A random distribution of lanthanum vacancies in LaAl<sub>2</sub> [Fd-3m, #227] (18% of La sites, equivalent to 5.9 per 100 total lattice sites) was studied in PBEsol, where its root-mean-square displacement of atoms from their ideal lattice positions equals 0.10 angstrom and its ε₁,max over all cells, relative to the perfect crystal at equal volume, ±2 points equals 0.5 %. the gas-phase oxidative addition MoHCp(CO)2 + CH3OH → MoH2(CH3O)Cp(CO)2 was studied in r2SCAN-D4//ωB97X-D3(BJ) (remark: the same calculation in ωB97M-V missed its lab check on transition metals' reaction enthalpies; a species has a lower, rearranged form), where its enthalpy of reaction at 298 K equals -59.5 kJ/mol. Within HISS, interstitial O near the interface of SiO2 on the polar faces of GaN (5.1 Å into the GaN from interface 2, the N face, (000-1), of GaN against SiO2, bonded to 4 Ga at charge +2, bonded to 3 Ga at charge -2) (remark: one site in one model; shallow levels aren't counted; includes a wider rearrangement of the stack; the defect moves or rebonds away from this site) is found to have a lowest-energy charge state with the Fermi level at the GaN valence band edge of 2 e and a favored charge state under n-type-limit conditions, E<sub>F</sub> = E<sub>C</sub> of GaN of -2 e. near-interface oxygen vacancy in a-Al<sub>2</sub>O<sub>3</sub>/a-SiO<sub>2</sub> (2-coordinated site (all Si) in amorphous SiO<sub>2</sub>, 4.7 Å away from interface 1) was studied in TASK (remark: one site in one model; its rebonding leaves an atom further out short of a bond; the same calculation in HSE06 missed its lab check), where its +2/0 CTL referenced to the VBM of amorphous Al<sub>2</sub>O<sub>3</sub> equals 1.73 eV. the aqueous cleavage of the Si-Si bond of SiHF-Si on an edge of a ten-atom cage cut from silicon and capped with H, as on a (100) face (a cluster model of silicon) by HF with H3O⁺ (3 further explicit waters, etchant at 1 mol/L, its parts already together, associative path) was studied in PBE0-D3(BJ)/SMD//B3LYP-D4 (remark: this method missed its lab check; B3LYP-D4 and ωB97M-V disagree, so the saddle may be misplaced), where its overall free-energy barrier ΔG‡ (25 °C, largest climb from the reactants or any earlier minimum) equals 108.7 kJ/mol and its log₁₀(k<sub>TST</sub>/s⁻¹) per bond (25 °C, [preassociated etchant] = 1 M) equals -6.2. The lanthanum–yttrium complex (LaAl–YAl) in α-Al<sub>2</sub>O<sub>3</sub> (charge +1, spin 1/2, about C1 symmetry, nucleus: O with 4 Al at 1.86 to 1.98 Å, 2.61 Å from the atom with the most spin) was studied in PBEsol on HSE06 geometries, where its ¹⁷O isotropic hyperfine coupling constant equals -1.83 MHz, its ¹⁷O anisotropic HFCC A<sub>aniso</sub> (A∥ = A<sub>iso</sub> + 2A_aniso) equals -4.97 MHz, its quadrupolar coupling constant χ of oxygen-17 equals 2.03 MHz and its Voronoi spin population of the atom equals 0.029 electrons. Within BEEF-vdW on rev-vdW-DF2 geometries, an ordered monolayer of the alcohol C18H38O (R-OH → RO* + H*, R = octadecyl, H* on a surface anion) on bare tetragonal SrTiO3(001), SrO-ended (packing density 3.3 molecules/nm², 1 per supercell) (remark: not checked against measurements) is found to have a monolayer formation energy per molecule from the uncoated substrate and the vapor (negative values favorable) of -2.28 eV. The reaction Si-O + H2 → Si-H + H-O of one molecule with one Si-O bond in amorphous phase of Zn<sub>2</sub>SiO<sub>4</sub> (one 1.65 Å bond screened for low product energy, nearest neighbours 4 O for the attacked Si and 1 Si plus 2 Zn for the leaving O, whose remaining bonds lie 91° and 111° from this one) was studied in PBE0-D3(BJ) on r2SCAN+rVV10 geometries (remark: the same calculation in r2SCAN+rVV10 missed its lab check on reaction energies; a learned potential made the glass; other bonds change too; the search is unsure in glasses with a metal; reducing the cations instead may be far more favourable), where its overall reaction energy from the free gas molecule and guest-free glass to the product (negative if downhill) equals 0.16 eV. Within HSE06-D3(BJ)//r2SCAN+rVV10, the reaction Fe(hfac)* + F* + Hhfac(g) → Fe(hfac)2* + HF(g) at a top Fe atom (originally bonded to 5 F) on FeF<sub>3</sub>(01-12) slab at its fivefold-coordinated site (cell area 1.33 nm²) (remark: not checked against measurements; a state may be metastable; crowded by its periodic images) is found to have a ΔE of ligand uptake of 1.48 eV. Br trapped at a vacancy of Si in Ni2Si [Pnma] was studied in PBEsol on rescaled r2SCAN geometries (remark: not checked against measurements; the whole cell distorts with the interstitial, so it may depend much on the cell's size; the small cell strains the interstitial, raising its energy), where its log10 of the vacancy-to-host-atom ratio at which half of the bromine is trapped at 100 °C equals -71.5, its log10 of the vacancy-to-host-atom ratio at which half of the bromine is trapped at 400 °C equals -39.6 and its log10 of the vacancy-to-host-atom ratio at which half of the bromine is trapped at 800 °C equals -24.9. Within RPBE//rev-vdW-DF2, the step Co(CH<sub>3</sub>N(CH<sub>3</sub>)CH<sub>2</sub>CHN(CH<sub>3</sub>)CH<sub>3</sub>)Cl<sub>2</sub>* → CoCl<sub>2</sub>* + CH<sub>3</sub>N(CH<sub>3</sub>)CH<sub>2</sub>CHN(CH<sub>3</sub>)CH<sub>3</sub>* on the Co/Si-terminated CoSi<sub>2</sub>(110) surface (remark: the barrier may be too low, as DFT didn't follow the whole path) is found to have an activation barrier relative to the adsorbed reactant of 0.25 eV. Within r2SCAN with HSE06 band edges, Cu on Al's site in GaAl3P4 [P-43m] (an ordered alloy) (remark: less sure for a partly filled d or f shell; this method missed its lab check) is found to have a (0/+) defect level above the top of the valence band of 0.19 eV and a (0/+) defect level below the bottom of the conduction band of 2.11 eV. One impact of a neutral 50 eV Ar atom on reconstructed bare β-Si<sub>3</sub>N<sub>4</sub>(0001) (incident at 75° from the normal, on a line that passes 0.98 Å from N at the top and 1.38 Å from Si 0.6 Å below the top, slab at 0 K) was studied in r2SCAN molecular dynamics (remark: not checked against measurements; one trajectory, not a mean), where its number of unhealed bond breaks in the slab equals 0.00. Within HSE06 on r2SCAN geometries, an In atom (bonded to 5 O; 2.45 Å from the defect) at interstitial H (charge -1; as a hydroxyl; nearest metals In at 2.4 Å, In at 2.5 Å, Zn at 2.6 Å, Zn at 2.8 Å and In at 3.0 Å) in amorphous In-Zn oxide (In:Zn = 1:3) (remark: such values missed their lab check, which had only other elements; a learned potential made the glass; it may ionize in a larger cell; metals trap two of the electrons, and in HSE06 such forms are almost never as stable as charge +1) is found to have an indium-115 quadrupolar coupling C_Q of -173 MHz. Within r2SCAN ΔSCF on HSE06 geometries, an O atom (bonded to 2 Ga at 1.96 to 2.09 Å, 1 Zn at 1.98 Å and 1 In at 2.08 Å; 2.5 Å from the defect's centre; 3.4 Å into the amorphous InGaZnO4 from the interface) at an O vacancy with 2 N in place of 2 O beside it (charge 0; 2.6 Å into the amorphous InGaZnO4 from the interface) in a stack of amorphous InGaZnO<sub>4</sub> capped with amorphous SiO<sub>2</sub> (model no. 2) (remark: atoms' shifts narrowly missed their lab check; one small model of the interface; includes a wider rearrangement of the stack; atoms move off their sites) is found to have a core-level shift (CLS) of O 1s from its mean binding energy inside the pristine (defect-free) amorphous InGaZnO<sub>4</sub> of 0.06 eV. Vacancy-mediated migration of lithium in Nb<sub>2</sub>N [P-31m, #162] (at a Nb lattice site with a paired Nb vacancy, rich limits bounded by the pure elements or by spontaneously forming vacancies, no competing compounds included) was studied in PBEsol on r2SCAN geometries (remark: the same calculation in r2SCAN missed its lab check; diffusion in real samples may be far faster), where its Nb-rich activation energy for diffusion via equilibrium vacancies equals 6.00 eV and its N-rich activation energy for diffusion via equilibrium vacancies equals 4.39 eV. One N2 molecule in amorphous phase of ZrSiO<sub>4</sub> (most favorable site in one cell, center to nearest glass atom 2.71 Å before insertion, shortest contact after insertion 2.51 Å for N–Zr) was studied in PBE0-D3(BJ) on r2SCAN+rVV10 geometries (remark: not checked against measurements; a learned potential made the glass; bonds of the glass change), where its incorporation energy E<sub>inc</sub> (free-gas reference, negative means bound) equals -0.08 eV. Within binary-encounter-Bethe (BEB) theory on G0W0 levels//ωB97X-D3(BJ), gaseous 4-FC6H4NH2 (name: 4-fluoroaniline) (remark: not checked against measurements) is found to have a total electron-impact ionization cross section at 70 eV of 16.9 Å², a total electron-impact ionization cross section at 100 eV of 16.7 Å², a total electron-impact ionization cross section at 200 eV of 13.6 Å², a total electron-impact ionization cross section at 500 eV of 8.12 Å² and a total electron-impact ionization cross section at 1000 eV of 4.96 Å². Within optB88-vdW//rev-vdW-DF2, atomic Si adsorbed on Si-terminated C54-TiSi2(111) precovered with 8.8 Si per nm² (A = 1.82 nm²) (remark: the same calculation in rev-vdW-DF2 missed its lab check on clean surfaces; the search may have missed a lower arrangement of the layer) is found to have a reaction energy of formation from gaseous SiH<sub>4</sub> and gaseous H<sub>2</sub> of 0.03 eV. a single Si adatom on the bare W termination of WC(0001) was studied in rev-vdW-DF2 (remark: the same calculation in r2SCAN+rVV10 missed its lab check on barriers), where its lowest-barrier direction's hop activation energy equals 0.417 eV. Within DD-PBE0 on HSE06 geometries, the niobium–silicon complex (NbHf–SiHf) in monoclinic HfO<sub>2</sub> [P2<sub>1</sub>/c, #14] (charge 0, spin 1/2, about C1 symmetry, nucleus: Si with 4 O at 1.64 to 1.72 Å, part of the defect, 3.81 Å from the atom with the most spin) is found to have a Voronoi spin population of the atom of 0.001 electrons. Within RPBE//rev-vdW-DF2, H elimination from the amidinate complex Ir(Me-amd)(CO)<sub>2</sub>* to Ir(CH<sub>3</sub>NC(CH<sub>3</sub>)NCH<sub>2</sub>)(CO)<sub>2</sub>* + H* on the C<sub>2</sub>H<sub>5</sub>-covered (5.0 per nm²) (111) face of iridium (1.61 nm² cell, Me-amd: N,N'-dimethylacetamidinate) (remark: the reactant is unbound in this method, so this means little) is found to have an activation barrier relative to the adsorbed reactant of 1.03 eV. Within rev-vdW-DF2, the band of the Hf-Cl stretch of Cl bonded to Hf (one mode per cell) at the reacting site after the step O-HfCl3* + H → O-HfCl2* + HCl (earlier: HfCl4 binds at O-H and loses Cl as HCl) on α-cristobalite SiO2(101) with 4.9 single silanols per nm² (1.6 nm² cell) (remark: not checked against measurements; the product may have lower forms; less sure, as it couples to atoms that were held) is found to have an integrated IR absorption intensity per cell, polarised along the surface normal of 5.4 km/mol. Within PBEsol ΔSCF on r2SCAN+rVV10 geometries, an N atom (in C8H24N4Ta; bonded to 2 C and Ta) of the adsorbed product of the step O-H* + Ta(NMe2)5 → O-Ta(NMe2)4* + HNMe2 on hydroxylated bixbyite In2O3(111), with 3.4 bridging OH per nm² (coverage 0.56 per nm²) (remark: not checked against measurements; the product may have lower forms) is found to have a N 1s core-level shift referenced to N with 2 C neighbours and one Ta neighbour in Ta(NMe2)5 vapour, averaged over 5 such atoms of 0.12 eV. An iron interstitial (Fe<sub>i</sub>) in GaN (defect charge +3, spin moment 5 μ<sub>B</sub>, concentration 1·10²⁰ cm⁻³, RTA solution at T = 300 K, neglecting scattering by free electrons and holes) was studied in PBEsol (partly with r2SCAN force constants) + T-matrix and Boltzmann transport (remark: the same calculation in r2SCAN missed its lab check on dopants that give free carriers; the defect's scattering is probably a little low; leaves out scattering by the defect's spin or reorientation), where its phonon frequency at 50% thermal conductivity accumulation equals 1.7 THz and its phonon mean free path (MFP) at which cumulative κ reaches 50% of the total equals 1300 nm. An In atom (bonded to 5 O; 3.42 Å from the defect) at interstitial H (charge +1; as a hydroxyl; nearest metals In at 2.5 Å, In at 2.6 Å, In at 2.7 Å, Ga at 2.7 Å and Zn at 3.0 Å) in a-InGaZnO (In:Ga:Zn = 5:1:6) was studied in LAK on r2SCAN geometries (remark: such values missed their lab check, which had only other elements; a learned potential made the glass), where its indium-115 quadrupolar coupling C_Q equals -136 MHz. Within rev-vdW-DF2, the band of the Mo-O stretch of O bonded to Mo (one mode per cell) at the reacting site after the step O-MoO2Cl* + H2O → O-MoO2(OH)* + HCl (earlier: MoO2Cl2 binds at O-H and loses Cl as HCl) on amorphous InGaZnO4 with 6.9 OH per nm² (1.2 nm² cell) (remark: one small patch, and a learned potential made the glass; the product may have lower forms) is found to have a ⟨d⟩ of the stretching bonds of 1.718 angstrom. Within r2SCAN+rVV10, a single Ti atom adsorbed on the Al(111) surface at a biaxial tensile strain of 3% (remark: not checked against measurements) is found to have a lowest-barrier direction's hop activation energy of 0.187 eV and an exchange-mechanism migration barrier of the adatom at the surface of 0.531 eV. the aqueous Si–O cleavage intermediate of Si(OSiH<sub>3</sub>)F<sub>2</sub>-OSiH<sub>3</sub> (cluster model for SiO<sub>2</sub>) with H<sub>3</sub>PO<sub>4</sub> as the attacking reagent (no further explicit waters, etchant at 1 mol/L, associative path; at this point: adduct) was studied in B3LYP-D4/C-PCM, where its d(Si–O) for the bond to the leaving group equals 1.666 angstrom. InGaZnO<sub>4</sub>:La (R3m, 11.1% substitution on the Zn site, [La] = 1.4×10²¹ cm⁻³) (crystalline, Ga and Zn in distinct layers, ordered neutral dopants, lattice constants fixed at pristine r2SCAN values, SOC neglected) was studied in HSE06 on r2SCAN geometries (remark: not checked against measurements), where its VBM shift upon doping, with host-core alignment equals -0.172 eV, its unfolded weight at the valence band edge E<sub>v</sub> equals 72 %, its La contribution to the valence band maximum equals 0.3 %, its dopant-induced CB edge shift (host-core reference) equals -0.110 eV, its retained spectral weight at the conduction band minimum (CBM) equals 95 % and its projection of the CBM state onto La equals 0.8 %. Within PBE0-D3(BJ)//ωB97X-D3(BJ), the gas-phase formation of Ga(C<sub>2</sub>H<sub>5</sub>)I<sub>2</sub> and C<sub>2</sub>H<sub>6</sub> from Ga(C<sub>2</sub>H<sub>5</sub>)<sub>2</sub>I and HI by protonolysis (remark: the same calculation in ωB97M-V missed its lab check on activation energies) is found to have an activation enthalpy at 298 K relative to the separated reactants on the singlet surface of 12.2 kJ/mol. An O atom (bonded to 2 In and 2 Zn at 1.91 to 2.24 Å) in a-InGaZnO (In:Ga:Zn = 1:1:2) (quenched sample no. 7, free of defects) was studied in LAK on r2SCAN geometries (remark: such values missed their lab check; a learned potential made the glass), where its C_Q(¹⁷O) equals -1.82 MHz.